Calculated properties

crystal	symmetry	case	theory	calculated lowest direct band-gap energy E_dir [eV]	experimental value
beta-CuI	P3̄m1	atomically thin sheet, thickness of 3 layers	DFT (LDA)	1.577	bulk CuI (F-43m): band gap 2.95 eV (298 K)